{"compound": "cubic gallium phosphide", "system": "Rh dopant on a Ga site (Rh(Ga)), charge +2, atom: P with 1 Rh at 2.27 Å and 3 Ga at 2.42 to 2.43 Å, 2.3 Å from the defect", "method": "r2SCAN", "ground-state partial charge on phosphorus from Bader analysis [e]": -0.48, "P Bader charge variation ΔQ with respect to the perfect lattice [e]": 0.32}
{"compound": "aqueous H2O2 oxidation, with HCl participating, of the Ge–Si bond in a cluster mimicking SiGe (GeH3-SiH3)", "system": "3 further explicit waters, etchant at 1 mol/L, its parts already together, one-step oxidation", "method": "ωB97M-V/SMD//B3LYP-D4", "remark": "this method missed its lab check", "reactant-complex free energy at 25 °C, referenced to the free reactants [kJ mol⁻¹]": 31.5, "Gibbs energy barrier ΔG‡ from separated reactants, new Ge-O and Si-O bonds, cleaved Ge-Si and O-O bonds and 2 H transfers, 25 °C [kJ mol⁻¹]": 136.9, "ΔGPC relative to isolated reactants (T = 25 °C) [kJ mol⁻¹]": -409.9}
{"compound": "4H-silicon carbide", "system": "C–Mg complex (C(i)–Mg(Si)), 4H polytype, charge -2, on the Si site with 4 C at 1.88 to 1.89 Å and the C site with 4 Si at 1.88 to 1.90 Å", "method": "r2SCAN", "Bader charge of one C atom 2.7 Å from the defect center [e]": -2.73, "Bader charge of one Si atom 2.9 Å from the defect center [e]": 2.74, "Bader charge of one C atom 3.1 Å from the defect center [e]": -2.74, "Bader charge of one Si atom 3.6 Å from the defect center [e]": 2.71, "Bader charge of one C atom 3.6 Å from the defect center [e]": -2.71, "Bader charge of one Si atom 3.7 Å from the defect center [e]": 2.75}
{"compound": "tungsten disilicide (WSi2)", "space_group": "#139", "system": "S bound to the W vacancy, S next to 5 Si, including the vacancy's formation, S taken from H2S with release of H2, removed W referred to the pure element", "method": "r2SCAN+rVV10 on rescaled r2SCAN geometries", "remark": "not checked against measurements; vacancy energies converge slowly with the cell's size in this crystal", "energy of solution ΔE_sol (ZPE not included) [eV]": 5.36, "solution energy E_sol with r²SCAN ZPE [eV]": 5.27}